Computed values

Calculations on the gas-phase ion-pair formation e⁻ + YCp2(SH) → YCp2⁺ + SH⁻ + e⁻ with B2GP-PLYP-D3(BJ)//ωB97X-D3(BJ) (remark: not checked against measurements) yield a thermochemical onset at 0 K of 6.88 eV.

Calculations on the gas-phase dissociative ionization e⁻ + TaCl3(OiPr)2 → TaCl2(OiPr)2 + Cl⁺ + 2 e⁻ with ωB97M-V//ωB97X-D3(BJ) (remark: not checked against measurements) yield a thermochemical onset at 0 K of 17.14 eV.

Calculations on the gas-phase dissociative electron attachment e⁻ + PtMe3(NH2) → PtMe3⁻ + NH2 with r2SCAN-D4//ωB97X-D3(BJ) (remark: not checked against measurements) yield a thermochemical onset at 0 K of 0.71 eV.

Calculations on the gas-phase dissociative ionization e⁻ + GeMe2(tBu) → GeMe2⁺ + tBu + 2 e⁻ with CCSD(T)//ωB97X-D3(BJ) (remark: not checked against measurements) yield a thermochemical onset at 0 K of 9.76 eV.

With r2SCAN-D4//ωB97X-D3(BJ), we obtain for the gas-phase dissociative ionization e⁻ + CoCp(py) → CoCp⁺ + pyridine + 2 e⁻ (py: pyridine) (remark: not checked against measurements) a thermochemical onset at 0 K of 8.54 eV.

Calculations on the gas-phase dissociative ionization e⁻ + Ti(vinyl)(NMe2)3 → Ti(NMe2)3⁺ + C2H3 + 2 e⁻ with ωB97M-V//ωB97X-D3(BJ) (remark: not checked against measurements) yield a thermochemical onset at 0 K of 8.84 eV.

Calculations on gas-phase e⁻ + SbCl3(C5H5N) → SbCl3 + [C5H5N]⁺ + 2 e⁻ (py: pyridine) with ωB97M-V//ωB97X-D3(BJ) (remark: not checked against measurements) yield a thermochemical onset at 0 K of 9.63 eV.

Calculations on Cl atom elimination from BCl2(NC4H8) upon gas-phase electron capture to leave the BCl(NC4H8)⁻ anion (ligand: pyrrolidino) with B2GP-PLYP-D3(BJ)//ωB97X-D3(BJ) (remark: not checked against measurements) yield a thermochemical onset at 0 K of 4.71 eV.

Calculations on the gas-phase dissociative ionization e⁻ + Fe(CO)4(NMe3) → Fe(CO)3(NMe3)⁺ + CO + 2 e⁻ with r2SCAN-D4//ωB97X-D3(BJ) (remark: not checked against measurements; the double hybrid and the other functionals disagree; a ground state's spin is unsure) yield a thermochemical onset at 0 K of 8.39 eV.

Calculations on the gas-phase dissociative ionization e⁻ + CoCp(CO)(py) → Co(CO)(py)⁺ + Cp + 2 e⁻ (py: pyridine) with PBE0-D3(BJ)//ωB97X-D3(BJ) (remark: not checked against measurements; the double hybrid and the other functionals disagree; a ground state's spin is unsure) yield a thermochemical onset at 0 K of 8.28 eV.

Calculations on the gas-phase ion-pair formation e⁻ + MnCp(CO)2(PF3) → MnCp(CO)(PF3)⁻ + CO⁺ + e⁻ with ωB97M-V//ωB97X-D3(BJ) (remark: not checked against measurements; the double hybrid and the other functionals disagree) yield a thermochemical onset at 0 K of 14.65 eV.

With ωB97M-V//ωB97X-D3(BJ), we obtain for the gas-phase dissociative ionization e⁻ + ScEt3 → ScEt2 + C2H5⁺ + 2 e⁻ (remark: not checked against measurements) a thermochemical onset at 0 K of 10.91 eV.

With ωB97M-V//ωB97X-D3(BJ), we obtain for the gas-phase ion-pair formation e⁻ + Sb(NMe2)3 → Sb(NMe2)2⁻ + NMe2⁺ (rearranged) + e⁻ (remark: not checked against measurements) a thermochemical onset at 0 K of 6.96 eV.

Calculations on the gas-phase dissociative ionization e⁻ + MnCp(C2H4)(CO)2 → MnCp(CO)2 + C2H4⁺ + 2 e⁻ with r2SCAN-D4//ωB97X-D3(BJ) (remark: not checked against measurements; the double hybrid and the other functionals disagree; a ground state's spin is unsure) yield a thermochemical onset at 0 K of 11.64 eV.

Calculations on the gas-phase dissociative ionization e⁻ + TiCp(OH)2 → Ti(OH)2 + Cp⁺ + 2 e⁻ with CCSD(T)//ωB97X-D3(BJ) (remark: not checked against measurements) yield a thermochemical onset at 0 K of 12.62 eV.

With r2SCAN-D4//ωB97X-D3(BJ), we obtain for the gas-phase dissociative ionization e⁻ + MgCp(OSiMe3) → Mg(OSiMe3)⁺ (rearranged) + Cp + 2 e⁻ (remark: not checked against measurements) a thermochemical onset at 0 K of 10.44 eV.

Calculations on the gas-phase ion-pair formation e⁻ + PH(NMe2) → PH⁻ + NMe2⁺ (rearranged) + e⁻ with B2GP-PLYP-D3(BJ)//ωB97X-D3(BJ) (remark: not checked against measurements) yield a thermochemical onset at 0 K of 7.74 eV.

Calculations on the gas-phase dissociative ionization e⁻ + Y(OH)(OEt)2 → Y(OEt)2 + OH⁺ + 2 e⁻ with B2GP-PLYP-D3(BJ)//ωB97X-D3(BJ) (remark: not checked against measurements) yield a thermochemical onset at 0 K of 18.14 eV.

With ωB97M-V//ωB97X-D3(BJ), we obtain for the gas-phase dissociative electron attachment e⁻ + PH(NEtMe)2 → P(NEtMe)2 + H⁻ (remark: not checked against measurements) a thermochemical onset at 0 K of 2.48 eV.

Calculations on the gas-phase dissociative ionization e⁻ + SeH(SMe) → SeH + SMe⁺ (rearranged) + 2 e⁻ with B2GP-PLYP-D3(BJ)//ωB97X-D3(BJ) (remark: not checked against measurements) yield a thermochemical onset at 0 K of 10.18 eV.

With B2GP-PLYP-D3(BJ)//ωB97X-D3(BJ), we obtain for the polar dissociation of gaseous PCl2(NiPr2) under electron impact (negative ion: PCl2⁻, positive ion: rearranged NiPr2⁺) (remark: not checked against measurements) a thermochemical onset at 0 K of 6.16 eV.

With r2SCAN-D4//ωB97X-D3(BJ), we obtain for the gas-phase dissociative electron attachment e⁻ + RhCp(NH3) → Rh(NH3)⁻ (as loosely held pieces) + Cp (remark: not checked against measurements) a thermochemical onset at 0 K of 3.03 eV.

With PBE0-D3(BJ)//ωB97X-D3(BJ), we obtain for the electron-induced heterolysis Y(OAc)3 → Y(OAc)2⁺ + OAc⁻ in the gas phase (remark: not checked against measurements) a thermochemical onset at 0 K of 8.04 eV.

Calculations on the gas-phase dissociative ionization e⁻ + MgH(NEt2) → MgH + NEt2⁺ (rearranged) + 2 e⁻ with r2SCAN-D4//ωB97X-D3(BJ) (remark: not checked against measurements) yield a thermochemical onset at 0 K of 8.05 eV.